Simulation summary

| crystal | space group | theory | bulk modulus [GPa] |
|---|---|---|---|
| cubic AgAt | Fm-3m | r²SCAN+rVV10 | 41 |